Simulation summary

Ba₄HfO₆ (R3̄c, #167) (uniaxial strain ∥ [0001]: +1.5%, transverse dimensions constant) was studied in GGA-PBEsol, where its tension-positive uniaxial stress equals 2.839 GPa.
B₂NP (P3m1, #156) was studied in PBE+D3, where its theoretical band gap equals 0.00 eV.
A sheet of PbF4 was studied in DFT-LDA, where its VBM depth below vacuum equals 10.84 eV.
Within PW91, La₂Au₄AgAl (R3̄m, #166) is found to have a density of states within about 0.2 eV of the Fermi energy of 0.498 states/eV per atom.